Relaxed structures from a DFT study of interstitial W in MgZnO2 (Pmc21)

They can include metastable forms and reference structures, such as a clean host or a free molecule. Learned potentials proposed many of the starting structures, and made any amorphous part.

A periodic cell (Mg16O32WZn16, charge +4), relaxed in r2SCAN with forces of up to 0.59 eV/Å left:
65
Lattice="-6.5291 5.614 5.1527 -6.5291 5.614 -5.1527 -6.5291 -5.614 5.1527" pbc="T T T"
Mg -6.479 4.678 -2.769
O -8.183 3.685 -2.505
O -9.836 6.494 -2.084
O -4.973 3.767 -1.988
Zn -8.186 3.295 -0.662
Mg -10.027 6.605 -0.175
Mg -9.861 0.898 -0.014
Mg -6.5 0.901 -0.014
Zn -11.503 3.73 -0.019
Zn -4.86 3.728 -0.027
Mg -13.073 1.11 0.119
Mg -3.286 1.106 0.111
Zn -11.295 9.271 0.097
O -13.048 10.33 0.334
O -8.181 1.773 0.473
O -11.388 1.907 0.586
O -4.968 1.906 0.585
O -13.079 4.704 0.567
O -8.177 6.774 0.603
O -11.505 7.457 0.64
O -6.352 4.817 0.84
O -10.01 4.817 0.865
W -8.175 4.953 1.167
Mg -3.354 -0.932 2.381
Zn -14.712 7.207 2.435
Zn -8.175 1.769 2.461
Zn -11.386 1.899 2.534
Zn -4.962 1.896 2.534
Mg -13.084 4.613 2.525
Zn -14.707 1.863 2.612
Zn -11.466 7.465 2.615
Mg -9.818 -0.953 2.655
Mg -6.54 -0.951 2.658
O -8.176 3.938 2.797
O -13.044 0.882 3.06
O -9.79 0.955 3.15
O -6.561 0.955 3.15
O -8.18 -1.855 3.162
O -4.857 -1.843 3.172
O -14.712 3.725 3.216
O -16.343 6.472 3.179
O -13.079 6.473 3.179
O -11.575 3.672 3.281
O -4.793 3.674 3.278
O -9.823 6.625 3.295
Mg -9.999 4.706 3.354
Mg -6.37 4.704 3.382
Mg -12.858 1 4.969
Mg -9.804 0.944 5.106
Mg -6.558 0.942 5.106
Zn -14.706 4.058 5.084
Zn -8.185 -1.825 5.152
Zn -11.588 3.666 5.251
O -9.838 4.716 5.482
O -8.181 1.809 5.642
Zn -8.18 3.685 5.575
O -9.818 -0.909 5.718
O -8.182 -3.673 5.802
O -11.384 1.85 5.796
O -16.324 4.685 5.849
O -13.093 4.688 5.852
Mg -9.812 -1.001 7.676
Zn -11.422 1.857 7.773
Zn -14.704 1.893 7.962
O -13.06 1.009 8.453

A periodic cell (Mg16O32WZn16, charge +2), relaxed in r2SCAN with forces of up to 0.70 eV/Å left:
65
Lattice="-6.5291 5.614 5.1527 -6.5291 5.614 -5.1527 -6.5291 -5.614 5.1527" pbc="T T T"
Mg -6.409 4.69 -2.757
O -8.089 3.75 -2.433
O -4.936 3.73 -1.99
O -9.809 6.428 -1.944
Zn -11.645 3.954 -0.566
Zn -7.965 3.96 -0.549
Mg -9.802 0.628 -0.148
Zn -11.415 9.257 -0.067
Mg -13.011 1.009 -0.027
Mg -6.595 1.009 -0.032
Zn -4.922 3.711 -0.026
Mg -13.063 6.523 0.009
Mg -3.272 1.134 0.144
Mg -9.806 6.536 0.064
O -12.945 10.367 0.475
O -11.217 1.854 0.647
O -8.393 1.856 0.649
O -13.029 4.64 0.558
O -6.572 4.648 0.561
O -11.45 7.421 0.587
O -4.994 1.865 0.653
W -9.804 3.254 0.902
O -9.846 4.978 1.357
Mg -3.269 -0.965 2.355
Mg -6.67 -0.917 2.397
Zn -14.7 7.393 2.479
Mg -9.803 -1.049 2.599
Zn -14.699 1.828 2.631
Zn -4.921 1.83 2.626
Mg -13.038 4.623 2.568
Mg -6.564 4.63 2.568
Zn -11.429 7.466 2.575
O -4.984 -1.859 2.705
Zn -11.451 1.809 2.823
Zn -8.17 1.815 2.824
O -14.697 3.719 3.123
O -4.907 3.721 3.12
O -16.328 6.452 3.088
O -8.14 -1.883 3.163
O -13.083 0.85 3.19
O -9.808 0.827 3.196
O -6.536 0.857 3.191
O -8.153 3.711 3.243
O -13.088 6.524 3.159
O -11.459 3.698 3.262
Mg -9.809 4.795 3.381
O -9.8 6.742 3.373
Zn -8.157 -1.904 5.128
Zn -14.717 3.642 5.09
Mg -13.072 0.914 5.16
Mg -9.802 0.869 5.158
Zn -11.562 3.713 5.273
Zn -8.036 3.714 5.258
O -9.797 4.746 5.507
O -13.189 4.755 5.63
O -9.803 -1.001 5.702
O -14.689 1.802 5.742
O -11.428 1.801 5.663
O -8.176 1.806 5.659
O -8.082 -3.748 5.81
O -16.332 4.527 5.785
Mg -9.801 -1.054 7.639
Zn -11.427 1.78 7.632
Zn -14.698 1.851 7.732
O -13.037 0.915 8.317

A periodic cell (Mg16O32WZn16, charge +2, atomic moments summing to 1.9 μB), relaxed in r2SCAN with forces of up to 0.28 eV/Å left:
65
Lattice="-6.5291 5.614 5.1527 -6.5291 5.614 -5.1527 -6.5291 -5.614 5.1527" pbc="T T T"
Mg -6.529 4.538 -2.664
O -9.761 6.406 -2.129
O -8.158 3.715 -1.99
O -4.862 3.73 -1.985
Mg -9.897 6.558 -0.214
Mg -3.268 0.892 -0.053
Mg -9.764 0.961 -0.01
Mg -6.553 0.961 -0.01
Zn -8.156 3.739 -0.046
Zn -11.449 3.758 -0.015
Zn -4.867 3.76 -0.016
Mg -13.05 6.612 0.012
Zn -11.329 9.322 0.071
O -11.425 1.871 0.504
O -4.891 1.872 0.501
O -13.021 10.247 0.534
O -8.159 1.906 0.613
O -11.393 7.448 0.612
O -12.991 4.747 0.661
O -9.685 4.815 0.753
O -6.629 4.814 0.752
W -8.159 6.004 2.034
Mg -3.258 -1.074 2.492
Zn -14.687 1.828 2.492
Zn -11.528 1.796 2.469
Zn -4.789 1.803 2.466
Mg -9.859 -0.777 2.598
Mg -6.456 -0.776 2.597
Zn -8.158 1.882 2.578
Mg -16.267 4.672 2.62
Mg -13.107 4.671 2.62
Zn -11.406 7.422 2.575
Zn -14.687 7.454 2.557
Mg -10.064 4.291 2.67
Mg -6.256 4.302 2.674
Zn -8.162 -3.048 2.935
O -13.086 0.789 3.026
O -8.16 3.958 3.09
O -9.917 6.195 3.13
O -4.925 -1.883 3.17
O -9.838 1.09 3.183
O -6.477 1.09 3.182
O -14.687 3.678 3.166
O -16.31 6.537 3.189
O -13.066 6.536 3.189
O -11.672 3.569 3.256
O -4.648 3.574 3.255
O -8.157 -1.289 3.397
Mg -12.946 0.943 4.942
Mg -6.52 -4.721 5.099
Zn -8.159 3.753 5.133
Mg -9.793 0.999 5.165
Zn -14.688 3.668 5.162
Zn -11.513 3.708 5.224
Zn -8.158 -1.759 5.356
O -14.686 1.643 5.525
O -8.158 -3.732 5.609
O -8.157 1.887 5.719
O -9.823 4.633 5.691
O -9.853 -0.866 5.814
O -11.449 1.834 5.764
O -16.26 4.705 5.798
O -13.113 4.703 5.797
Zn -11.44 1.81 7.728
O -12.934 0.592 8.283

A periodic cell (Mg16O32WZn16), relaxed in r2SCAN with forces of up to 0.48 eV/Å left:
65
Lattice="-6.5291 5.614 5.1527 -6.5291 5.614 -5.1527 -6.5291 -5.614 5.1527" pbc="T T T"
Mg -6.365 4.721 -2.734
O -8.015 3.79 -2.38
O -4.89 3.702 -2.026
O -9.791 6.487 -2.002
Zn -11.833 3.986 -0.445
Zn -7.807 4.027 -0.396
Mg -9.771 0.595 -0.127
Zn -4.84 3.674 -0.064
Zn -11.418 9.251 -0.061
Mg -12.943 0.991 -0.009
Mg -6.621 1.004 -0.025
Mg -9.792 6.507 0.006
Mg -3.256 1.072 0.187
O -12.935 10.349 0.498
O -11.177 1.658 0.636
O -8.381 1.717 0.6
O -4.982 1.846 0.637
O -13.268 4.775 0.576
O -6.316 4.755 0.582
O -11.45 7.405 0.557
W -9.822 3.388 0.763
O -9.899 5.068 1.349
Mg -6.697 -0.875 2.406
Mg -3.261 -1.005 2.512
Zn -14.687 7.457 2.547
Mg -9.785 -1.029 2.57
Zn -14.638 1.828 2.613
Zn -4.94 1.832 2.612
Zn -8.26 1.911 2.643
Mg -13.052 4.65 2.55
Mg -6.525 4.652 2.556
Zn -11.4 7.423 2.558
O -5.044 -1.818 2.731
Zn -11.317 1.889 2.666
O -8.15 -1.916 3.13
O -14.694 3.714 3.126
O -4.885 3.719 3.129
O -16.311 6.444 3.089
O -9.776 0.801 3.248
O -12.989 0.911 3.161
O -6.597 0.927 3.151
O -13.068 6.536 3.169
O -11.512 3.73 3.318
O -8.092 3.756 3.294
Mg -9.808 4.737 3.317
O -9.785 6.707 3.413
Zn -8.205 -1.94 5.094
Mg -12.982 0.975 5.127
Mg -6.596 0.992 5.12
Zn -14.682 3.614 5.089
Mg -9.784 0.888 5.188
Zn -11.537 3.744 5.315
Zn -8.06 3.748 5.297
O -13.191 4.749 5.641
O -9.794 4.733 5.598
O -9.788 -0.998 5.712
O -14.659 1.769 5.724
O -11.38 1.849 5.726
O -8.198 1.861 5.728
O -8.057 -3.769 5.79
O -16.308 4.459 5.767
Mg -9.788 -1.046 7.64
Zn -14.694 1.8 7.726
Zn -11.406 1.835 7.696
O -13.022 0.922 8.334

A periodic cell (Mg16O32WZn16, atomic moments summing to 1.8 μB), relaxed in r2SCAN with forces of up to 0.39 eV/Å left:
65
Lattice="-6.5291 5.614 5.1527 -6.5291 5.614 -5.1527 -6.5291 -5.614 5.1527" pbc="T T T"
Mg -6.373 4.709 -2.757
O -8.025 3.754 -2.447
O -4.899 3.72 -2.025
O -9.791 6.474 -2.022
Zn -11.692 4.022 -0.529
Zn -7.915 4.028 -0.496
Mg -9.784 0.707 -0.1
Zn -4.871 3.693 -0.054
Zn -11.404 9.27 -0.068
Mg -12.967 1.012 -0.03
Mg -6.61 1.019 -0.04
Mg -9.792 6.452 0.014
Mg -3.259 1.102 0.244
O -12.941 10.365 0.473
O -13.156 4.701 0.564
O -6.425 4.697 0.569
O -11.429 7.425 0.557
O -11.251 1.745 0.672
O -8.324 1.766 0.657
O -4.995 1.862 0.654
W -9.814 3.395 0.842
O -9.859 5.157 1.467
Mg -6.686 -0.89 2.382
Mg -3.259 -1.009 2.476
Zn -14.684 7.404 2.524
Mg -9.789 -1.026 2.565
Zn -14.645 1.833 2.626
Zn -4.934 1.836 2.625
Mg -13.008 4.621 2.551
Mg -6.565 4.627 2.554
Zn -11.374 7.434 2.554
O -5.03 -1.85 2.676
Zn -11.387 1.831 2.689
Zn -8.194 1.849 2.677
O -8.146 -1.89 3.128
O -14.677 3.726 3.116
O -4.901 3.729 3.117
O -16.315 6.445 3.105
O -13.048 6.518 3.148
O -9.783 0.814 3.218
O -13.034 0.867 3.195
O -6.551 0.877 3.191
O -11.455 3.691 3.299
O -8.134 3.713 3.284
Mg -9.8 4.805 3.388
O -9.783 6.784 3.483
Zn -8.18 -1.922 5.098
Zn -14.709 3.649 5.083
Mg -13.03 0.942 5.157
Mg -9.788 0.879 5.159
Mg -6.552 0.949 5.154
Zn -11.538 3.713 5.311
Zn -8.05 3.719 5.299
O -9.791 4.738 5.582
O -13.177 4.757 5.615
O -9.789 -0.995 5.714
O -14.683 1.802 5.719
O -11.398 1.805 5.708
O -8.183 1.814 5.704
O -8.052 -3.752 5.808
O -16.318 4.543 5.755
Mg -9.788 -1.044 7.653
Zn -14.722 1.824 7.715
Zn -11.416 1.793 7.68
O -13.05 0.907 8.31

A periodic cell (Mg16O32WZn16, charge +6), relaxed in r2SCAN with forces of up to 0.20 eV/Å left:
65
Lattice="-6.5291 5.614 5.1527 -6.5291 5.614 -5.1527 -6.5291 -5.614 5.1527" pbc="T T T"
Mg -6.432 4.563 -2.665
O -9.817 6.527 -2.393
O -8.158 3.708 -2.313
O -4.851 3.702 -2.012
Zn -8.159 3.448 -0.414
Mg -9.96 6.688 -0.442
Zn -11.475 3.735 -0.05
Mg -9.788 0.908 -0.024
Mg -6.528 0.912 -0.025
Zn -4.844 3.738 -0.049
Mg -13.053 6.565 0.009
Zn -11.216 9.27 0.154
O -9.528 4.858 0.394
O -6.787 4.861 0.395
O -13.038 10.293 0.398
O -8.158 1.841 0.519
O -11.325 1.927 0.559
O -4.992 1.93 0.56
O -12.975 4.713 0.649
O -11.397 7.417 0.568
Mg -12.992 1.022 0.665
Mg -3.324 1.024 0.666
W -8.158 5.597 1.484
Mg -3.355 -1.052 2.485
Zn -8.154 1.87 2.477
Zn -11.199 1.991 2.507
Zn -5.113 1.993 2.509
Zn -11.382 7.429 2.526
Mg -9.757 -0.904 2.64
Mg -6.558 -0.905 2.641
Zn -14.688 1.996 2.552
Mg -16.352 4.654 2.604
Mg -13.022 4.654 2.604
Zn -14.689 7.237 2.572
O -8.156 4.028 2.699
O -9.515 6.376 2.733
O -13.028 0.916 2.757
O -4.935 -1.913 3.14
O -9.734 0.985 3.202
O -6.578 0.983 3.202
O -14.686 3.759 3.221
O -16.393 6.52 3.178
O -12.984 6.521 3.177
O -8.158 -1.745 3.305
O -11.508 3.694 3.315
O -4.807 3.696 3.317
Zn -8.159 -3.584 3.501
Mg -9.875 4.601 3.539
Mg -6.44 4.601 3.545
Mg -12.886 1.077 4.708
Mg -9.794 0.952 5.161
Zn -14.686 3.791 5.2
Zn -8.16 -1.626 5.292
Zn -11.631 3.659 5.305
O -9.808 4.681 5.547
O -8.158 -3.692 5.552
O -14.686 1.579 5.553
O -11.45 1.805 5.72
Zn -8.158 3.643 5.725
O -9.872 -0.899 5.802
O -8.159 1.785 5.757
O -16.259 4.702 5.841
O -13.115 4.706 5.841
Zn -11.465 1.814 7.678
O -13.332 0.761 7.886

A periodic cell (Mg16O32WZn16, charge +1, atomic moments summing to 0.9 μB), relaxed in r2SCAN with forces of up to 0.50 eV/Å left:
65
Lattice="-6.5291 5.614 5.1527 -6.5291 5.614 -5.1527 -6.5291 -5.614 5.1527" pbc="T T T"
Mg -6.389 4.699 -2.744
O -8.05 3.755 -2.402
O -4.905 3.725 -2.009
O -9.791 6.46 -1.986
Zn -11.717 3.975 -0.513
Zn -7.886 3.982 -0.486
Mg -9.787 0.647 -0.122
Zn -11.41 9.267 -0.063
Mg -12.968 1.006 -0.017
Mg -6.611 1.01 -0.026
Zn -4.87 3.704 -0.044
Mg -9.793 6.53 0.026
Mg -3.261 1.113 0.189
O -12.942 10.362 0.489
O -11.196 1.776 0.643
O -8.382 1.788 0.63
O -4.99 1.865 0.648
O -13.135 4.695 0.563
O -6.447 4.695 0.568
O -11.442 7.422 0.572
W -9.804 3.365 0.895
O -9.835 5.081 1.385
Mg -3.26 -0.99 2.429
Mg -6.67 -0.903 2.401
Zn -14.686 7.405 2.508
Mg -9.79 -1.025 2.579
Zn -14.659 1.835 2.619
Zn -4.921 1.839 2.618
Mg -13.03 4.632 2.559
Mg -6.547 4.64 2.56
Zn -11.402 7.449 2.569
O -5.006 -1.852 2.729
Zn -11.4 1.831 2.734
Zn -8.173 1.85 2.716
O -8.144 -1.885 3.144
O -14.687 3.723 3.123
O -4.894 3.727 3.124
O -16.32 6.455 3.097
O -9.78 0.834 3.21
O -13.039 0.873 3.18
O -6.544 0.882 3.177
O -13.066 6.526 3.163
O -11.46 3.709 3.28
O -8.125 3.725 3.27
Mg -9.796 4.792 3.384
O -9.788 6.749 3.421
Zn -8.185 -1.913 5.11
Mg -13.032 0.942 5.147
Mg -6.552 0.944 5.145
Zn -14.699 3.647 5.088
Mg -9.788 0.89 5.161
Zn -11.543 3.722 5.285
Zn -8.038 3.72 5.275
O -9.789 4.741 5.552
O -13.173 4.752 5.635
O -9.791 -0.983 5.712
O -14.672 1.802 5.73
O -11.405 1.823 5.692
O -8.176 1.826 5.694
O -8.061 -3.75 5.801
O -16.317 4.514 5.77
Mg -9.79 -1.04 7.648
Zn -14.703 1.84 7.727
Zn -11.422 1.792 7.659
O -13.04 0.918 8.324

A periodic cell (Mg16O32WZn16, charge +3, atomic moments summing to 0.9 μB), relaxed in r2SCAN with forces of up to 0.37 eV/Å left:
65
Lattice="-6.5291 5.614 5.1527 -6.5291 5.614 -5.1527 -6.5291 -5.614 5.1527" pbc="T T T"
Mg -6.496 4.66 -2.748
O -8.183 3.66 -2.468
O -9.863 6.502 -2.121
O -4.976 3.761 -1.971
Zn -8.184 3.336 -0.561
Mg -10.008 6.673 -0.204
Mg -9.841 0.85 -0.028
Mg -6.521 0.856 -0.026
Zn -11.435 3.756 0.009
Zn -4.911 3.76 0.005
Mg -13.064 1.11 0.118
Mg -3.297 1.112 0.114
Zn -11.327 9.291 0.085
O -13.064 10.33 0.34
O -8.183 1.716 0.457
O -11.359 1.903 0.57
O -5.001 1.908 0.57
O -13.068 4.677 0.57
O -11.521 7.474 0.63
O -10.018 4.949 0.916
O -6.333 4.952 0.902
W -8.171 5.093 1.206
Mg -3.336 -0.946 2.404
Zn -8.188 1.824 2.451
Zn -11.36 1.885 2.521
Zn -5.009 1.89 2.521
Mg -13.085 4.593 2.533
Zn -14.708 7.224 2.473
Zn -14.711 1.855 2.611
Zn -11.458 7.456 2.611
Mg -9.818 -0.969 2.652
Mg -6.54 -0.964 2.655
O -8.18 3.847 2.793
O -13.031 0.883 3.029
O -8.178 -1.871 3.16
O -4.852 -1.847 3.186
O -9.786 0.929 3.155
O -6.583 0.933 3.154
O -14.709 3.711 3.228
O -16.353 6.454 3.165
O -13.065 6.452 3.166
O -11.553 3.666 3.269
O -4.81 3.671 3.265
Mg -9.957 4.691 3.315
Mg -6.409 4.69 3.331
O -9.819 6.628 3.308
Mg -12.88 1.069 4.945
Zn -8.175 -1.848 5.143
Mg -9.802 0.922 5.114
Mg -6.559 0.921 5.112
Zn -11.558 3.681 5.244
Zn -14.704 3.833 5.153
Zn -8.185 3.663 5.546
O -9.828 4.721 5.492
O -9.811 -0.936 5.723
O -14.709 1.435 5.671
O -8.18 1.788 5.664
O -8.181 -3.687 5.806
O -11.367 1.863 5.786
O -16.313 4.636 5.843
O -13.101 4.641 5.847
Mg -9.804 -1.02 7.686
Zn -11.428 1.851 7.767
Zn -14.705 1.886 7.874
O -13.065 1.013 8.463

A periodic cell (Mg16O32WZn16, charge +5, atomic moments summing to 1 μB), relaxed in r2SCAN with forces of up to 0.24 eV/Å left:
65
Lattice="-6.5291 5.614 5.1527 -6.5291 5.614 -5.1527 -6.5291 -5.614 5.1527" pbc="T T T"
Mg -6.436 4.559 -2.656
O -9.822 6.527 -2.401
O -8.16 3.699 -2.309
O -4.845 3.7 -2.02
Zn -8.071 3.494 -0.379
Mg -9.938 6.709 -0.437
Mg -9.774 0.916 -0.029
Mg -6.533 0.905 -0.027
Zn -11.443 3.752 -0.043
Zn -4.919 3.775 -0.034
Mg -13.048 6.564 0.007
Zn -11.213 9.275 0.159
O -6.728 4.836 0.311
O -9.542 4.876 0.412
O -13.035 10.295 0.399
O -8.153 1.85 0.51
Mg -3.322 1.026 0.64
O -11.317 1.934 0.555
O -4.994 1.932 0.553
O -12.97 4.711 0.645
O -11.399 7.422 0.565
Mg -12.987 1.028 0.663
W -8.173 5.597 1.509
Mg -3.349 -1.056 2.49
Zn -8.152 1.918 2.482
Zn -11.199 1.988 2.512
Zn -5.112 1.991 2.503
Zn -11.357 7.412 2.542
Mg -9.754 -0.905 2.636
Mg -6.559 -0.903 2.633
Zn -14.682 1.987 2.579
Mg -13.024 4.656 2.603
Zn -14.695 7.257 2.579
O -13.014 0.917 2.741
O -8.16 3.972 2.798
O -9.579 6.398 2.843
O -4.938 -1.913 3.14
O -9.727 0.982 3.195
O -6.577 0.981 3.199
O -14.689 3.771 3.203
O -16.403 6.52 3.17
O -12.994 6.522 3.173
O -8.152 -1.744 3.304
O -11.511 3.694 3.313
O -4.803 3.695 3.317
Zn -8.201 -3.588 3.488
Mg -9.87 4.596 3.549
Mg -6.447 4.59 3.533
Mg -12.909 1.042 4.72
Mg -9.795 0.944 5.155
Zn -14.69 3.715 5.215
Zn -8.16 -1.633 5.294
Zn -11.641 3.648 5.302
O -14.678 1.631 5.454
O -8.152 -3.687 5.558
O -9.818 4.67 5.57
O -11.45 1.798 5.709
Zn -8.157 3.638 5.689
O -9.877 -0.908 5.791
O -8.16 1.778 5.756
O -16.25 4.706 5.832
O -13.125 4.698 5.833
Mg -9.822 -0.96 7.748
Zn -11.482 1.812 7.669
O -13.338 0.758 7.888

A periodic cell (Mg16O32WZn16, charge +6), relaxed in r2SCAN with forces of up to 0.43 eV/Å left:
65
Lattice="-6.5291 5.614 5.1527 -6.5291 5.614 -5.1527 -6.5291 -5.614 5.1527" pbc="T T T"
Zn -8.182 6.928 -3.022
Mg -9.812 4.605 -2.525
Mg -6.51 4.638 -2.522
O -4.916 3.696 -1.891
O -9.698 6.538 -1.872
O -8.145 3.663 -1.734
Mg -6.527 2.388 -0.275
Mg -9.828 2.36 -0.232
Mg -3.354 0.905 -0.134
Zn -8.166 4.645 0.011
Zn -11.506 9.37 -0.014
Zn -11.847 3.807 0.053
Zn -4.477 3.799 0.06
Mg -10.066 6.393 0.113
O -8.168 1.575 0.617
O -11.536 1.972 0.6
O -4.822 1.961 0.566
O -9.954 4.416 0.573
O -6.377 4.405 0.573
O -8.165 6.847 0.591
O -13.228 4.872 0.701
O -11.504 7.527 0.653
O -13.043 10.358 0.682
Zn -11.461 1.834 2.548
Zn -4.873 1.822 2.525
Zn -14.718 7.495 2.459
Zn -11.254 7.539 2.55
Mg -9.783 -0.977 2.602
Mg -6.529 -1.011 2.634
Mg -9.833 4.495 2.583
Mg -6.499 4.488 2.585
Mg -12.996 4.75 2.606
Zn -8.158 1.779 2.705
O -8.171 -1.959 3.14
O -8.167 3.668 3.147
O -9.828 6.4 3.058
O -9.841 0.885 3.172
O -6.485 0.869 3.17
O -11.506 3.707 3.233
O -4.831 3.689 3.217
O -4.869 -1.952 3.268
O -13.181 0.969 3.318
O -14.696 4.108 3.475
O -16.116 6.509 3.533
O -13.38 6.459 3.58
Zn -14.632 2.442 4.331
W -14.665 5.484 4.933
Mg -6.45 -4.703 5.012
Zn -8.169 -1.86 5.123
Mg -9.725 1.054 5.115
Mg -6.591 1.062 5.114
Zn -8.152 3.856 5.133
Zn -11.324 3.735 5.152
Mg -12.78 0.767 5.328
O -8.166 -3.798 5.514
O -8.158 1.995 5.744
O -16.104 4.713 5.721
O -11.333 1.905 5.826
O -13.292 4.684 5.765
O -9.796 4.737 5.832
O -9.633 -0.747 5.864
Zn -14.674 1.765 7.741
Mg -9.87 -0.87 7.772
Zn -11.456 1.833 7.758
O -13.003 0.784 8.198

A periodic cell (Mg16O32WZn16, charge +6), relaxed in HSE06 with forces of up to 0.56 eV/Å left:
65
Lattice="-6.5291 5.614 5.1527 -6.5291 5.614 -5.1527 -6.5291 -5.614 5.1527" pbc="T T T"
Mg -6.429 4.559 -2.648
O -9.822 6.527 -2.382
O -8.158 3.707 -2.303
O -4.845 3.692 -2.015
Zn -8.159 3.46 -0.4
Mg -9.963 6.671 -0.429
Zn -11.51 3.717 -0.065
Zn -4.809 3.718 -0.063
Mg -9.793 0.911 -0.026
Mg -6.524 0.912 -0.026
Zn -11.219 9.273 0.141
O -9.523 4.86 0.42
O -6.792 4.859 0.419
O -13.04 10.291 0.412
O -8.159 1.842 0.511
O -11.333 1.925 0.564
O -4.983 1.925 0.564
O -12.98 4.718 0.644
O -11.402 7.421 0.557
Mg -12.996 1.016 0.686
Mg -3.321 1.016 0.686
W -8.154 5.606 1.47
Mg -3.358 -1.055 2.504
Zn -8.158 1.871 2.467
Zn -11.199 2.004 2.511
Zn -5.117 2.005 2.512
Zn -11.389 7.42 2.511
Mg -9.756 -0.905 2.633
Mg -6.56 -0.905 2.632
Zn -14.688 1.988 2.572
Mg -13.021 4.657 2.6
Zn -14.687 7.238 2.571
O -8.159 4.067 2.697
O -9.505 6.371 2.719
O -13.024 0.914 2.771
O -4.942 -1.922 3.136
O -9.734 0.987 3.188
O -6.582 0.987 3.188
O -14.687 3.759 3.212
O -16.39 6.521 3.177
O -12.983 6.521 3.176
O -8.158 -1.75 3.305
O -11.5 3.709 3.311
O -4.816 3.709 3.311
Zn -8.158 -3.592 3.503
Mg -9.874 4.616 3.554
Mg -6.443 4.616 3.554
Mg -12.884 1.056 4.724
Mg -9.789 0.953 5.148
Mg -6.527 0.953 5.148
Zn -14.687 3.816 5.184
Zn -8.158 -1.628 5.287
Zn -11.627 3.66 5.294
O -8.158 -3.695 5.559
O -14.688 1.562 5.556
O -9.806 4.678 5.564
O -11.443 1.808 5.709
Zn -8.159 3.639 5.733
O -9.865 -0.896 5.797
O -8.158 1.784 5.758
O -16.263 4.701 5.834
O -13.112 4.702 5.834
Zn -11.455 1.806 7.662
Mg -9.824 -0.956 7.753
O -13.338 0.758 7.874

A periodic cell (Mg16O32WZn16, charge +5, net moment 1 μB), relaxed in HSE06:
65
Lattice="-6.5291 5.614 5.1527 -6.5291 5.614 -5.1527 -6.5291 -5.614 5.1527" pbc="T T T"
Mg -6.434 4.56 -2.635
O -9.824 6.528 -2.39
O -8.162 3.7 -2.306
O -4.841 3.698 -2.016
Zn -8.076 3.496 -0.373
Mg -9.935 6.698 -0.424
Zn -11.472 3.735 -0.054
Mg -9.777 0.911 -0.027
Mg -6.53 0.903 -0.026
Zn -4.903 3.768 -0.035
Mg -13.051 6.566 -0.004
Zn -11.219 9.277 0.153
O -6.735 4.835 0.32
O -9.529 4.875 0.428
O -13.036 10.294 0.412
O -8.154 1.847 0.503
O -11.322 1.929 0.559
O -4.991 1.932 0.561
O -12.976 4.714 0.64
O -11.402 7.423 0.557
Mg -12.99 1.022 0.678
Mg -3.324 1.024 0.654
W -8.174 5.6 1.503
Mg -3.354 -1.055 2.506
Zn -8.152 1.924 2.474
Zn -11.2 1.999 2.516
Zn -5.111 1.998 2.51
Zn -11.359 7.414 2.53
Mg -9.754 -0.905 2.632
Mg -6.563 -0.903 2.627
Zn -14.683 1.984 2.587
Mg -13.023 4.661 2.6
Zn -14.692 7.257 2.578
O -13.012 0.92 2.748
O -8.161 3.995 2.786
O -9.571 6.398 2.82
O -4.944 -1.92 3.138
O -9.726 0.986 3.182
O -6.58 0.984 3.187
O -14.688 3.77 3.198
O -16.399 6.52 3.171
O -12.99 6.525 3.173
O -8.153 -1.75 3.307
O -11.5 3.71 3.306
O -4.812 3.706 3.315
Zn -8.199 -3.596 3.489
Mg -6.455 4.597 3.544
Mg -9.862 4.611 3.556
Mg -12.905 1.034 4.727
Mg -9.791 0.945 5.143
Zn -14.689 3.718 5.205
Zn -8.163 -1.639 5.292
Zn -11.634 3.653 5.288
O -14.674 1.613 5.461
O -8.153 -3.693 5.56
O -9.818 4.672 5.58
O -11.444 1.803 5.702
Zn -8.16 3.641 5.707
O -9.873 -0.904 5.791
O -8.16 1.78 5.757
O -16.249 4.696 5.829
O -13.124 4.689 5.827
Mg -9.823 -0.959 7.749
Zn -11.467 1.807 7.657
O -13.345 0.751 7.867

A periodic cell (Mg16O32WZn16, charge +4), relaxed in HSE06:
65
Lattice="-6.5291 5.614 5.1527 -6.5291 5.614 -5.1527 -6.5291 -5.614 5.1527" pbc="T T T"
Mg -6.477 4.685 -2.758
O -8.181 3.685 -2.502
O -9.843 6.503 -2.086
O -4.969 3.77 -1.985
Zn -8.183 3.275 -0.666
Mg -10.031 6.598 -0.177
Mg -9.865 0.895 -0.014
Mg -6.494 0.895 -0.013
Zn -11.504 3.729 -0.02
Zn -4.854 3.727 -0.024
Mg -13.072 1.107 0.123
Mg -3.288 1.104 0.12
Zn -11.304 9.275 0.094
O -13.053 10.327 0.339
O -8.18 1.761 0.472
O -11.389 1.908 0.59
O -4.969 1.908 0.59
O -13.073 4.704 0.57
O -8.179 6.739 0.607
O -11.502 7.46 0.638
O -6.373 4.81 0.834
O -9.986 4.811 0.85
W -8.177 4.954 1.178
Mg -3.354 -0.927 2.394
Zn -14.708 7.201 2.421
Zn -8.179 1.767 2.457
Zn -11.388 1.9 2.537
Zn -4.97 1.901 2.538
Mg -13.076 4.617 2.529
Mg -9.817 -0.952 2.65
Zn -14.711 1.868 2.609
Zn -11.467 7.472 2.613
Mg -6.541 -0.952 2.651
O -8.177 3.951 2.773
O -13.046 0.89 3.061
O -9.791 0.955 3.146
O -6.567 0.955 3.145
O -8.179 -1.855 3.167
O -4.86 -1.844 3.172
O -14.71 3.73 3.211
O -16.339 6.481 3.178
O -13.078 6.48 3.178
O -11.562 3.68 3.278
O -4.801 3.682 3.278
O -9.83 6.63 3.304
Mg -9.987 4.714 3.363
Mg -6.378 4.712 3.379
Mg -12.858 0.987 4.971
Mg -9.806 0.939 5.102
Mg -6.554 0.939 5.101
Zn -14.708 4.064 5.077
Zn -8.18 -1.817 5.158
Zn -11.582 3.663 5.246
O -9.836 4.713 5.49
O -8.18 1.807 5.635
Zn -8.181 3.684 5.582
O -9.816 -0.91 5.722
O -8.181 -3.671 5.8
O -11.388 1.847 5.791
O -16.324 4.679 5.843
O -13.092 4.679 5.844
Mg -9.815 -0.996 7.681
Zn -11.422 1.858 7.766
Zn -14.708 1.891 7.988
O -13.058 1.014 8.458
